First-principles data

## Al2NP [P3m1], neutral P vacancy, 36-atom cell, from the pure elements
MACE-MPA-0 (machine-learned potential) results
energy of formation: 1.74 eV

## PbSnO2 [P4mm], neutral Pb-site vacancy, 32-atom cell, from the pure elements
SevenNet-0 (machine-learned potential) results
remark: doubtful: it includes the strain energy of another functional's geometry
energy of formation: 1.80 eV